First-principles data

Formula; Symmetry; Case; Method; Remark; Result
Mg8Au3Bi2; Cmmm; (010) surface, 21.9 Å film; hybrid DFT (HSE06); -; theoretical band gap 0.00 eV
Pb₅Se₂Te₃; Immm; (100) facet, film thickness 6.7 Å; CHGNet 0.3.0 (machine-learned potential); doubtful: the cells may differ in a second way, such as a distortion that only some of them made, so their differences needn't come from the stated change; surface energy per unit area 0.20 J/m^2